Simulation summary

At the rev-vdW-DF2 level, an ordered monolayer of the thiol C11H25NS (R-SH → RS* + ½ H2, R = 11-aminoundecyl) on clean TiN(100) (coverage 3.74 molecules nm⁻², 1 per surface cell) (remark: this kind of calculation missed its lab check; such changes were mostly too negative) shows a work function change upon coating of 1.59 eV.
At the harmonic transition-state theory on RPBE//rev-vdW-DF2 level, the reaction Ru(cymene)(tmm)* → Ru(cymene)* + tmm* on Ru(0001) precovered with 5.0 O per nm² (1.59 nm² cell, cymene: p-cymene, tmm: trimethylenemethane) (remark: the path may rise further; only an estimate, as no saddle converged; may be too fast, as any rise to the separated fragments isn't counted; the reactant is unbound in this method, so this means little) shows a log10 of the forward rate coefficient in s⁻¹ at 200 °C of 7.3, a log10 of the forward rate coefficient in s⁻¹ at 300 °C of 8.4 and a log10 of the forward rate coefficient in s⁻¹ at 400 °C of 9.1.
At the rev-vdW-DF2 level, a bilayer of GaSe-type Ga2SeTe (Te-Ga-Ga-Se from the bottom) on SnSe2 in AbC CaaC stacking (sites lettered from the bottom, anions in capitals, strained to a common lattice) (remark: not checked against measurements; rough, as the gap is nearly or fully closed; sensitive to the choice of valence shells) shows an energy relative to AbC AbbA stacking of 96.30 meV per unit cell and a van der Waals gap (distance between facing atomic planes) of 3.954 Å.
According to HSE06 ΔSCF on r²SCAN+rVV10 geometries, an O atom (bonded to C and Si; one of 3 alike) of intact adsorbed Si(OEt)4 on amorphous Al2O3 bearing 7.2 OH groups per square nanometer (surface coverage 0.45 nm⁻²) (remark: its lab check passed, but had no case like this; one small patch, and a learned potential made the glass; the surface is metastable, as it has a lower form) has an O 1s binding energy (referenced to the vacuum level of the adsorbate-free surface, calibrated to one measured line) of 537.99 eV and an O 1s BE shift from the substrate signal of 2.00 eV.
According to rev-vdW-DF2//r²SCAN+rVV10, the reaction GeH4(g) + H* → GeH3* + H2(g) (exchange with a surface group; the molecule's Ge atom gives one of its own H atoms to the leaving group, and takes the surface's) at a surface N atom on H/GaN(000-1) (0.75 ML H coverage, 1.05 nm² surface cell) (remark: not checked against measurements; a lower path may exist) has an energy barrier measured from an intermediate of 2.89 eV, an ETS − E(separated reactants) of 2.33 eV and an Ea,rev (from adsorbed products) of 2.29 eV.
At the HSE06 on r²SCAN geometries level, an In atom (bonded to 5 O; 2.45 Å from the defect) at an O vacancy (charge +2; the missing O was bonded to 3 In and 1 Zn; nearest metals In at 2.2 Å, Zn at 2.2 Å, In at 2.5 Å, In at 2.5 Å and Zn at 3.2 Å) in a-InZnO (In:Zn = 1:2) (remark: such values missed their lab check, which had only other elements; a learned potential made the glass; includes a lasting rearrangement of the glass; the sign means little, as η is near 1) shows a ¹¹⁵In NMR quadrupolar coupling parameter C_Q of 274 MHz.
According to HISS, substitutional Ga on the Si site near the a-SiO2/a-InGaZnO4 interface, model 2 (0.6 Å into the amorphous SiO2 from interface 1, at a site bonded to 4 O, Fermi level at the VBM of amorphous InGaZnO4, against α-Ga and Si) (remark: one site in one model; a hybrid's energy for a metal is a doubtful reference; not checked against measurements) has a defect formation energy in charge state 0 of 5.34 eV and a defect formation energy in charge state -1 of 6.71 eV.
According to r²SCAN+rVV10, a single adatom of Cu on a one-layer-thick WS2 sheet (remark: this method missed its lab check on barriers) has a surface migration energy by the hopping mechanism, easiest direction of 0.253 eV.
According to r²SCAN-D4//ωB97X-D3(BJ), the gas-phase ion-pair formation e⁻ + Cu(nacnac)(N2) → Cu(N2)⁻ + nacnac⁺ (rearranged) + e⁻ (nacnac: N,N'-dimethyl-2,4-pentanediiminato) (remark: not checked against measurements) has a 0 K thermochemical threshold energy of 7.89 eV.
According to r2SCAN, an O atom (bonded to 2 In, 1 Ga and 1 Zn at 1.85 to 2.28 Å) in In-Ga-Zn oxide (amorphous, 5:1:6 metal atomic ratio) (defect-free, melt-quenched sample 7) (remark: such values missed their lab check; a learned potential made the glass) has a NQCC C_Q for ¹⁷O of -1.91 MHz and a quadrupole asymmetry parameter η of 0.52.
According to HSE06 ΔSCF on r²SCAN+rVV10 geometries, a Sn atom (in C8H25N4Sn; bonded to 4 N, and to N of the surface) of reacted Sn(NMe2)4 (turned into C8H25N4Sn (with H from the slab, on Hf and N)) on aminated m-HfO2(001) with 3.8 bridging NH2/nm² and 3.8 bridging OH/nm² (surface coverage 0.95 nm⁻²) (remark: not checked against measurements; the surface is metastable, as it has a lower form; other products may be lower) has a Sn 3d5/2 core-level binding-energy shift relative to Sn with 4 N neighbours in gaseous TDMASn of -0.79 eV.
According to RPBE//rev-vdW-DF2, the reaction Sc(Me-amd)Cp2* → Sc(CH3NC(CH3)NCH2)Cp2* + H* on Al/Sc-terminated Al3Sc(111) precovered with 6.9 CH3 per nm² (2.03 nm² cell, Me-amd: N,N'-dimethylacetamidinate) (remark: it binds differently on the clean surface) has a ΔEa,app (covered − clean), with gas-phase reference states of 1.21 eV.
According to CCSD(T)//ωB97X-D3(BJ), the electron-impact fragmentation of CF3CHFCF3 gas into the anion CF3CHF⁻ and the cation CF3⁺ (parent molecule: 1,1,1,2,3,3,3-heptafluoropropane) (remark: not checked against measurements) has a 0 K thermochemical threshold energy of 11.57 eV.
According to HSE06 on r²SCAN geometries, an O atom (bonded to 3 In; 3.42 Å from the defect) at interstitial H (charge -1; as a hydroxyl; nearest metals Ga at 2.4 Å, In at 2.7 Å, Ga at 2.8 Å, Ga at 3.0 Å and Ga at 3.0 Å) in amorphous In-Ga-Zn oxide (In:Ga:Zn = 3:2:1) (remark: such values missed their lab check; a learned potential made the glass; metals trap two of the electrons, and in HSE06 such forms are almost never as stable as charge +1) has a NQCC C_Q for ¹⁷O of 6.30 MHz.
At the PBEsol ΔSCF on r²SCAN+rVV10 geometries level, a surface As atom (bonded to 3 In, and to In of the adsorbate; 0.3 Å below the adsorbate-free surface's top heavy atom) beside the adsorbed product of the step InMe3 → InMe2* + Me* on pristine InAs(110) (surface coverage 0.64 nm⁻²) (remark: its lab check passed, but had no case like this; its calibration, in a metal, may not carry over; the product may have lower forms) shows an As 3d5/2 binding energy (referenced to the vacuum level of the adsorbate-free surface, calibrated to one measured line) of 45.58 eV.
According to binary-encounter-Bethe (BEB) theory on G0W0 levels//ωB97X-D3(BJ), gaseous CH2(SiH3)2 (name: 1,3-disilapropane) (remark: not checked against measurements) has a total ionisation cross section σ_ion for 100 eV electrons of 11.1 Å², a total ionisation cross section σ_ion for 200 eV electrons of 8.30 Å², a total ionisation cross section σ_ion for 500 eV electrons of 4.63 Å² and a total ionisation cross section σ_ion for 1000 eV electrons of 2.75 Å².
At the harmonic transition-state theory on rev-vdW-DF2 level, the reaction Ti(N(CH3)2)2Cl2* → Ti(CH3NCH2)(N(CH3)2)Cl2* + H* on Al-terminated Al3Ti(110) precovered with 17.1 Al per nm² (in-plane cell area 1.4 nm²) (remark: this method missed its lab check on clean surfaces' barriers; may be too fast, as any rise to the separated fragments isn't counted) shows a log10 of the forward rate coefficient in s⁻¹ at 200 °C of 1.3, a log10 of the forward rate coefficient in s⁻¹ at 300 °C of 3.3, a log10 of the forward rate coefficient in s⁻¹ at 400 °C of 4.7 and a common logarithm of the reaction probability per molecule striking the surface from the gas at 300 °C of -8.4.
At the r²SCAN with a full core hole level, an O atom (neighbours Ga at 1.82 Å (which has 4 O), Ga at 1.93 Å (5 O), Zn at 1.97 Å (4 O)) in a-GaZnO (Ga:Zn = 1:1) (quenched sample no. 6, free of defects, convolved with a 1 eV broadening function, energies calibrated on the observed peak of ZnO) (remark: not checked against measurements; a learned potential made the glass) shows a X-ray absorption cross-section σ at O K-edge peak 1 of 4 of 1.00 Mb, a σ_peak (O K-edge, 2nd of 4 peaks) of 0.87 Mb, an absolute height of the 3rd of 4 oxygen K-edge absorption peaks of 0.83 Mb and a σ_abs at the 4th of 4 O K-edge maxima of 0.52 Mb.
At the BEEF-vdW on rev-vdW-DF2 geometries level, an ordered monolayer of the alcohol C12H26O (R-OH → RO* + H*, R = dodecyl, H* on a surface anion) on bare tetragonal SrTiO3(001), SrO-ended (remark: not checked against measurements; a small difference, which magnifies errors) shows a ΔE_rxn per additional molecule for a coverage change from 3.30 to 4.95 nm⁻² (exothermic if negative) of -1.5 eV.
At the PBE0-D3(BJ)/SMD//B3LYP-D4 level, the aqueous Si-O bond scission in Si(NH2)2(OH)-OSiH3, a silicon oxynitride cluster, by 2 HF (3 additional explicit water molecules, 1 M preassociated etchant, associative pathway) (remark: this method missed its lab check) shows a relative free energy ΔG of the adduct INT3 at 25 °C with the separated reactants as reference of -71.2 kJ/mol, a free energy of the H-transfer transition state TS4 relative to the isolated reactants at 25 °C of -42.5 kJ/mol, a Gibbs free energy of the fourth intermediate (adduct) relative to the separated reactants at 25 °C of -51.6 kJ/mol, a free energy of TS5 (Si-O bond breaking) at 25 °C with respect to the separated reactants of -37.8 kJ/mol and a Gibbs free energy change from the separated reactants to the product complex at 25 °C of -92.7 kJ/mol.
According to r2SCAN, a Ga atom (bonded to 4 O; 3.77 Å from the defect) at an O vacancy with one H 3.4 Å away (charge +1; as H on metal; the missing O was bonded to 2 Ga and 1 Zn; the metals nearest to the vacant site are Ga at 1.7 Å, Ga at 2.0 Å, Zn at 2.1 Å, Ga at 3.3 Å and Zn at 3.4 Å) in amorphous Ga-Zn oxide (Ga:Zn = 2:1) (remark: not checked against measurements; a learned potential made the glass; without the cell's charged background, about 0.2 eV higher per unit of positive charge; with the core hole its sign may differ) has an initial-state ΔBE(Ga 1s) vs. the Ga mean in the defect-free film of -0.29 eV and a change in the atom's initial-state Ga 1s binding energy on introducing the defect of -0.04 eV.
According to r²SCAN+rVV10, a shorted capacitor of tetragonal (P4mm) PbTiO3 (001) between Ru-ended RuAl(001) electrodes (16 cation planes thick, ending in TiO2 below and PbO above, CsCl-type RuAl strained to fit the film, abrupt single-domain model) (remark: not checked against measurements) has a minimum principal strain of the electrode matched to the film (tensile positive) of -8.0 % and a first principal strain ε1 of the electrode lattice-matched to the film (tension positive) of -8.0 %.
At the rev-vdW-DF2//r²SCAN+rVV10 level, the removal of one surface atom as SiF4(g) on initially unpassivated silicon (111), 2×2 adatom model with rest atoms, after adsorbing 3.9 fluorine atoms per nm² (surface area of 1.53 nm² per cell) (remark: not checked against measurements; an upper bound) shows a ΔE_removal at the most favorable site found, with any ligands drawn from the surface of 3.64 eV.
At the r2SCAN level, an O atom (bonded to 2 In and 2 Zn; 3.93 Å from the defect) at an O vacancy with one H 2.7 Å away (charge -1; as H on metal; the missing O was bonded to 4 Zn; the metals nearest to the vacant site are Zn at 1.6 Å, Zn at 1.7 Å, Zn at 1.7 Å, Zn at 2.8 Å and Zn at 3.1 Å) in a-InZnO (In:Zn = 1:5) (remark: such values missed their lab check; a learned potential made the glass; metals trap two of the electrons, and in HSE06 such forms are almost never as stable as charge +1) shows a NQCC C_Q for ¹⁷O of 1.38 MHz and a quadrupole asymmetry parameter η of 0.86.
According to r²SCAN on HSE06 geometries, interstitial Zn in diamond-cubic Ge (Fd-3m) (at the measured lattice, charge +1, spin 1/2, about Td symmetry, nucleus: Ge with 4 Ge at 2.44 to 2.45 Å, 5.02 Å from the atom with the most spin, mean of 4 alike) (remark: probably depends on the cell's size) has a ∫(ρ↑ − ρ↓) dV over the atom's Voronoi cell of 0.056 electrons.
At the r²SCAN+rVV10 level, a gain peak (mostly the C-H stretch of CH3 bonded to C) in the infrared difference spectrum (after less before, reacting groups only, field normal to the surface, 20 cm-1 line width) of the step Pt(MeCp)Me3 → Pt(MeCp)Me2* + Me* on pristine Mo(110) slab (in-plane cell area of 1.1 nm²) (remark: such values missed their lab check in r2SCAN+rVV10; other bonds also changed, which the equation doesn't show; the product may have lower forms) shows a vibrational frequency in the harmonic approximation of 3044 1/cm.
At the r²SCAN+rVV10 level, the etch step Br2(g) → Br (on 1 O) + Br (on 1 Sn) (Br2 breaking its Br-Br bond) on bare rutile SnO2(110) (1.29 nm² cell) (remark: may be too low, as electrons may enter the slab's coarsely sampled conduction band; sensitive to the slab's thickness) shows a zero-point vibrational energy (ZPVE) correction to the barrier height from the adsorbed state of -0.01 eV and a ZPE correction to the transition-state energy relative to the separated reactants of 0.01 eV.
According to r²SCAN+rVV10, the etch step (*O)2Si(OH)2 + HF(g) + NH3(g) → (*O)SiF(OH)2 + *OH + NH3(g) (HF breaking the Si-O back bond, with NH3 as the proton's relay) on amorphous SiO2 with 4.1 OH per nm² (at a site where one Si atom starts bonded to O at 1.60, O at 1.63, O at 1.64, O at 1.64 Å, 1.45 nm² cell) (remark: not checked against measurements; a better way to the gas may need less; one patch of a glass that a learned potential made; one site of one small amorphous model; the surface is metastable, as it has a lower form) has a desorption energy (E_des) of the gas-phase product of 0.75 eV.
At the LAK on r²SCAN geometries level, an O atom (bonded to 4 In; 3.64 Å from the defect) at an O vacancy (charge +2; the missing O was bonded to 4 In; nearest metals In at 2.1 Å, In at 2.1 Å, In at 2.6 Å, In at 3.0 Å and In at 3.5 Å) in amorphous In2O3 (remark: such values missed their lab check; a learned potential made the glass) shows a NQCC C_Q for ¹⁷O of 4.65 MHz.
According to r²SCAN+rVV10//rev-vdW-DF2, the reaction CH3CHCH* → CH3CCH* + H* on Ir(100) (remark: the same calculation in rev-vdW-DF2 missed its lab check) has an activation energy from the adsorbed reactant of 0.05 eV.
At the r2SCAN level, H on Sb's site in zinc-blende GaSb (F-43m) (neutral, H relaxed off the site, like an interstitial beside a vacancy) (remark: rough, as an atom is too loosely held to be harmonic) shows an on-site force constant of H along the softest direction of 0.8 eV/Å², an on-site force constant of H along the intermediate principal axis of 0.9 eV/Å² and a largest eigenvalue of the on-site force-constant matrix of H of 12.5 eV/Å².
At the HSE06 ΔSCF on r²SCAN geometries level, an O atom (of a hydroxyl; neighbours Ga at 1.84 Å (which has 4 O), Ga at 1.95 Å (5 O); H at 0.977 Å; 0.98 Å from the defect) at interstitial H (charge +1; as a hydroxyl; nearest metals Ga at 2.4 Å, Ga at 2.4 Å, Ga at 2.8 Å, Zn at 2.9 Å and Ga at 3.0 Å) in a-GaZnO (Ga:Zn = 5:1) (remark: a learned potential made the glass; without the cell's charged background, about 0.2 eV higher per unit of positive charge) shows an O 1s binding energy relative to the average for oxygen in the defect-free film of 1.95 eV.